First-principles data

Sc₆(CN₂)₃N₄ (C2/m, no. 12), temperature: 1600
functional: PET-MAD, by classical dynamics
mean linear thermal expansion from 300 K to 1600 K in dynamics under a universal potential: 11.1 10⁻⁶/K

cubic SrNbO₃, temperature: 1600
functional: PET-MAD, by classical dynamics
mean linear thermal expansion from 300 K to 1600 K in dynamics under a universal potential: 9.4 10⁻⁶/K